- Sc2CoRu [Fm-3m]: r2SCAN first-neighbor distance r(Sc–Co) 2.75 angstrom, first-neighbor distance r(Sc–Ru) 2.75 angstrom